low-density a-InGaZnO4 (ρ = 5.53 g/cm³), O atom (bonded to 3 Ga; 3.58 Å from the defect) at interstitial H (charge -1; as H on metal; nearest metals Zn at 1.6 Å, Zn at 1.7 Å, In at 3.2 Å, In at 3.4 Å and Zn at 3.4 Å); r2SCAN (remark: such values missed their lab check; a learned potential made the glass; usually not the lowest form at this charge); ¹⁷O quadrupolar coupling constant C_Q: 5.62 MHz; electric-field-gradient (EFG) asymmetry η: 0.12